First-principles data

ωB97M-V//ωB97X-D3(BJ) (ωB97X-V for some structures) run on product complex of the gas-phase reaction CoCp(CO)2 + SiH(NH2)3 → CoH(CO)2 + Si(NH2)3(cyclo[CHCHCHCHCH]), singlet; second reactant: a molecular model of a hydride on nitride; surface modeled: silicon nitride (remark: not checked against measurements) finished: relative enthalpy ΔH at 298 K (isolated reactants taken as zero) = 54.1 kJ mol⁻¹
PBE0-D3(BJ)//ωB97X-D3(BJ) run on gas-phase dissociative electron attachment e⁻ + Ru(allyl)Br → Ru(allyl)⁻ + Br (remark: not checked against measurements; a ground state's spin is unsure; lacks the spin-orbit correction) finished: reaction threshold energy from thermochemistry at 0 K = 3.45 eV
ωB97X-D3(BJ) run on gaseous RhH2(CH2CHCH2)(CO)2 (remark: a species has a lower, rearranged form) finished: electric dipole magnitude = 1.90 D
RPBE//rev-vdW-DF2 run on *CHNH → *CNH + *H on the Si/Ti-terminated Ti5Si3(0001) facet (remark: its magnetic state may differ from rev-vdW-DF2's; the program warned about an electronic state; the barrier may be too low, as DFT didn't follow the whole path) finished: activation barrier relative to the adsorbed reactant = 1.11 eV
scalar-relativistic r²SCAN run on an isolated pair of neutral Te and La atoms, lowest electronic state found finished: energy spacing of the two most stable electronic configurations identified at an interatomic distance of 2.2 Å = 0.57 eV, energy spacing of the two most stable electronic configurations identified at an interatomic distance of 2.4 Å = 0.49 eV
r²SCAN+rVV10 run on amorphous SiO2 with 4.1 OH per nm², gain peak (mostly the O-H stretch of hydrogen-bonded OH bonded to Si) in the infrared difference spectrum (after less before, reacting groups only, field normal to the surface, 20 cm-1 line width) of the step O-H* + HfCl4 → O-HfCl3* + HCl, 1.5 nm² cell (remark: such values missed their lab check in r2SCAN+rVV10; one small patch, and a learned potential made the glass; the product may have lower forms) finished: wave number (harmonic) = 3534 1/cm
RPBE run on CO on clean CoSi2(111) with a Si-Co-Si trilayer termination, intact molecule, surface coverage 0.91 nm^-2 (remark: not checked against measurements) finished: adsorption energy, negative when adsorption is favourable = -1.37 eV
LAK on r²SCAN geometries run on amorphous 3:1:2 indium-gallium-zinc oxide, In atom (bonded to 6 O at 2.14 to 2.24 Å), undefected host, quenched structure no. 2 (remark: such values missed their lab check, which had only other elements; a learned potential made the glass) finished: ¹¹⁵In NMR quadrupolar coupling parameter C_Q = 135 MHz
r²SCAN+rVV10 run on free-standing (011) slab of polar orthorhombic (Pca21) Hf0.5Zr0.5O2 with 12 cation layers, bulk P ∥ c, alternating Hf/Zr planes, unpassivated, faces labeled by P as cut (remark: this method missed its lab check; the film left that phase as it relaxed, and what it became depends on the search) finished: relaxation of the metal-layer spacing d_1,2 compared with the bulk crystal (first layer on the positive side of the polarization) = -36.0 %, relaxation of the metal-layer spacing d_2,3 compared with the bulk crystal (first layer on the positive side of the polarization) = 38.8 %, relaxation of the metal-layer spacing d_3,4 compared with the bulk crystal (first layer on the positive side of the polarization) = -27.0 %, relaxation of the metal-layer spacing d_4,5 compared with the bulk crystal (first layer on the positive side of the polarization) = 31.3 %, relaxation of the metal-layer spacing d_5,6 compared with the bulk crystal (first layer on the positive side of the polarization) = -24.0 %, relaxation of the metal-layer spacing d_6,7 compared with the bulk crystal (first layer on the positive side of the polarization) = 29.6 %
r²SCAN on HSE06 geometries run on 4H-SiC, point defect Cu_Si, 4H polytype, charge +1, spin 1, on the hexagonal site of Si, about C1 symmetry, nucleus: C with 4 Si at 1.88 to 1.89 Å, 2.98 Å from the atom with the most spin finished: net spin within the atom's Voronoi cell = 0.042 electrons
rev-vdW-DF2 with HSE06 band edges run on ordered inverse spinel SnZn2O4 (space group P4_122), point defect Ge_Sn, each chemical potential set to the energy per atom of the pure element (remark: not checked against measurements) finished: formation energy ΔEf with the Fermi level at the center of the bandgap = -0.11 eV, stable charge state q at midgap EF = 0.00 e
r²SCAN + T-matrix and Boltzmann transport run on Si-I, point defect O_Si, spin-1/2 defect with net charge -1, off-site O in a vacancy-interstitial-type geometry, free-carrier scattering omitted (remark: this method missed its lab check on dopants that give free carriers; leaves out scattering by the defect's spin or reorientation) finished: κL at room temperature with 1 × 10¹⁷ defects/cm³ = 164 W/m-K, lattice thermal conductivity κL (300 K, 1e18 defects/cm³) = 158 W/m-K, lattice thermal conductivity at room temperature for a defect concentration of 1 × 10¹⁹ cm⁻³ = 127 W/m-K, κ_latt(300 K) at a defect concentration of 1×10²⁰ cm⁻³ = 63.6 W/m-K
PW6B95-D3(BJ)//ωB97X-D3(BJ) run on gas-phase formation of NbH(CH3)2Cl2 and AlH2(CH3) from Nb(CH3)3Cl2 and AlH3 via ligand exchange (remark: not checked against measurements) finished: enthalpy of reaction at 298 K = -12.2 kJ mol⁻¹
HSE06 on r²SCAN geometries run on amorphous 3:2:1 indium-gallium-zinc oxide, 36 In atoms, undefected host, quenched structure no. 2 (remark: such values missed their lab check, which had only other elements; a learned potential made the glass) finished: mean absolute ¹¹⁵In NQCC (C_Q) over all In nuclei = 224 MHz, magnitude of the ¹¹⁵In quadrupole coupling constant C_Q averaged over the 16 atoms with 5 O nearest neighbors = 222 MHz, magnitude of the ¹¹⁵In quadrupole coupling constant C_Q averaged over the 18 atoms with 6 O nearest neighbors = 217 MHz
r²SCAN with HSE06 band edges run on cubic SrTiO3 (space group Pm-3m), Cr on Ti's site (remark: this method missed its lab check on levels) finished: zero-phonon line (ZPL) for electron capture at q = 0 = 1.70 eV, Franck-Condon shift dFC for capture of an electron by a center of charge 0 = 0.74 eV, mean phonon energy Eph for capture of an electron by the 0 charge state = 83 meV, lower bound on the HR factor for electron capture at charge 0 = 8.9, configuration-coordinate crossing-point barrier for electron capture by the 0 charge state = 0.31 eV, PL FWHM (300 K, electron capture, initial charge 0) = 0.61 eV
r²SCAN ΔSCF on HSE06+D3(BJ) geometries run on amorphous Al2O3 on SnO(001), O atom (bonded to 3 Al at 1.79 to 1.99 Å; 1.6 Å into the amorphous Al2O3 from the interface) in a stack (remark: atoms' shifts narrowly missed their lab check; one small model of the interface; includes this model's interface dipole) finished: core-level shift (CLS) of O 1s from its mean binding energy at interior sites of the SnO = 0.98 eV
r²SCAN-D4//ωB97X-D3(BJ) run on the gas-phase dissociation HfCl(OEt) → HfCl + OEt (remark: not checked against measurements; the spin-orbit correction may lower a closed shell slightly too much; a structure keeps a stray imaginary mode) finished: bond cleavage energy at 0 K = 5.27 eV
PBEsol ΔSCF on r²SCAN+rVV10 geometries run on NH2/NH-terminated β-Si3N4(0001) with 6.0 NH2 nm⁻² and 6.0 NH nm⁻², Cl atom (bonded to Si; one of 2 alike) of intact adsorbed SiCl2, at a coverage of 0.67/nm² (remark: its lab check passed, but had no case like this; at best metastable, as a reacted form is lower) finished: Cl 2p3/2 binding energy (referenced to the vacuum level of the adsorbate-free surface, calibrated to one measured line) = 202.68 eV
B3LYP-D4/C-PCM run on transition state in the aqueous cleavage of the Si-C bond of Si(CH2SiH3)(OH)2-CH2SiH3 (a cluster model of SiC or SiCO) by water, 3 further explicit waters, in pure water, direct path with no adduct; at this point: Si-O forms, Si-C breaks and 4 H transfers finished: length of the Si–C bond to the leaving group = 2.778 Å, modulus of the imaginary frequency ωi = 252 1/cm, bond-forming Si–O distance = 1.704 Å, entering group–reaction centre–leaving group angle = 169 degrees
r²SCAN+rVV10 run on (0001) surface of wurtzite CoO bearing 5.7 bridging OH groups per square nanometre, representing cobalt native oxide, reaction HfCl4 → HfCl3* + Cl* at a full inhibitor layer of acetylacetone (enol) (bound by Hacac + OH* → C5H7O2* + H2O; 2.8 per nm²), slab cell with a surface area of 1.40 nm² (remark: not checked against measurements; other bonds change too) finished: final-state energy with products adsorbed, relative to reactants at infinite separation = -2.55 eV
PBEsol on r²SCAN geometries run on TiSi2 (space group Fddd) finished: formation energy = -0.67 eV per atom [observed: formation enthalpy -42.9 kcal/mol (orthorhombic)]
harmonic transition-state theory on RPBE//rev-vdW-DF2 run on reaction NiCp(NO)* → Ni(Cp)* + NO* on Al/Ni-terminated NiAl(110) finished: lg(k_fwd/s⁻¹) at 200 °C = 6.5, lg(k_fwd/s⁻¹) at 300 °C = 7.6, lg(k_fwd/s⁻¹) at 400 °C = 8.5, log10 of the reverse rate constant in s⁻¹ at 300 °C, per site at unit coverages = 8.4, log10 of the reactive sticking probability at 300 °C = -5.2
HSE run on Sn_S point defect in a free-standing Cairo-pentagonal PdS2 monolayer (remark: depends on the cell's size; a hybrid suits the metal reservoir poorly; not checked against measurements) finished: formation energy when neutral (from α-Sn and α-S) = 1.22 eV
r²SCAN+rVV10 run on AlCl3 on bare tetragonal rutile TiO2(110), intact molecule, surface coverage 0.87 nm^-2 finished: surface deformation energy = 2.28 eV, adsorbate deformation energy = 3.13 eV, interaction energy between the distorted adsorbate and distorted surface = -8.02 eV, nonlocal dispersion component of E_ads = -0.51 eV, change in zero-point energy upon adsorption = 0.04 eV, highest adsorbate harmonic frequency = 549 1/cm
r²SCAN run on the (102)[010] symmetric tilt grain boundary in C11b WSi2 (remark: a lower structure may exist) finished: d_min(Si-Si) = 2.25 Å, minimum Si–W separation = 2.46 Å, d_min(W-W) = 3.02 Å
scalar-relativistic Hartree-Fock run on pair of neutral Na and Rb atoms in vacuum, lowest-energy state found, with respect to the isolated atoms (remark: not checked against measurements) finished: potential energy of interaction with the atoms 0.5 Å apart = 864.4 eV, potential energy of interaction with the atoms 0.6 Å apart = 507.4 eV, potential energy of interaction with the atoms 0.7 Å apart = 299.3 eV, potential energy of interaction with the atoms 0.8 Å apart = 184.3 eV, potential energy of interaction with the atoms 0.9 Å apart = 120.2 eV, potential energy of interaction with the atoms 1 Å apart = 82.49 eV
PBE0-D3(BJ)//ωB97X-D3(BJ) run on gas-phase EI fragmentation SiF3(O2CH) + e⁻ → [O2CH]⁺ (rearrangement ion) + SiF3 + 2e⁻ (remark: not checked against measurements) finished: reaction threshold energy from thermochemistry at 0 K = 12.78 eV
r²SCAN-D4//ωB97X-D3(BJ) run on product complex for the gas-phase silylation reaction TiF4 + SiH2Cl2 → Ti(SiHCl2)F3 + HF, multiplicity: singlet (remark: not checked against measurements) finished: relative enthalpy ΔH at 298 K (isolated reactants taken as zero) = 159.7 kJ mol⁻¹
harmonic transition-state theory on optB88-vdW//rev-vdW-DF2 run on Ir(C2H5)Cl2 + H → IrCl2 + C2H6 reaction with all species adsorbed on Ir(111) (remark: the same calculation in rev-vdW-DF2 missed its lab check on barriers) finished: log₁₀(k1/s⁻¹), forward step, per site with θ = 1 for each adsorbed reactant, T = 200 °C = 5.6, log₁₀(k1/s⁻¹), forward step, per site with θ = 1 for each adsorbed reactant, T = 300 °C = 6.9, log₁₀(k1/s⁻¹), forward step, per site with θ = 1 for each adsorbed reactant, T = 400 °C = 7.8
r²SCAN run on amorphous 2:1:1 indium-gallium-zinc oxide, O atom (bonded to 1 In, 1 Ga and 1 Zn; to 2 In and 1 Ga without the defect; 2.13 Å from the defect) at an O vacancy (charge +2; the missing O was bonded to 2 Ga and 1 Zn; nearest metals Zn at 2.0 Å, Ga at 2.2 Å, Ga at 2.3 Å, Ga at 2.5 Å and Ga at 3.3 Å) (remark: not checked against measurements; a learned potential made the glass; without the cell's charged background, about 0.2 eV higher per unit of positive charge; with the core hole its sign may differ) finished: initial-state contribution to the O 1s binding energy shift from the average over O atoms in the defect-free film = 0.17 eV, initial-state O 1s core-level shift (CLS) from the same atom's binding energy in the pristine structure = 0.80 eV
r²SCAN run on Mo (space group Im-3m), under uniaxial compression along [110], all other stress components relaxed finished: minimum phonon frequency over q-points commensurate with a small supercell at a compressive strain of 11% (excluding acoustic modes at Γ, imaginary given as negative) = 3.12 THz
LC-ωPBE-D3(BJ)/SMD//B3LYP-D4 run on the aqueous cleavage of the Si-O bond of Si(OH)3-OSi(OH)3 (a cluster model of SiO2) by H2F3⁻, 3 further explicit waters, etchant at 1 mol/L, associative path (remark: this method missed its lab check; the change with temperature is unreliable) finished: log10 of the per-bond transition state theory rate in s⁻¹ at 80 °C in 1 M etchant = 5.0